{"formula": "Ni2STe", "sg": "Cm", "xc": "DFT-PBEsol", "mean distance from the Ni site to its first shell of neighbours [Å]": 2.157}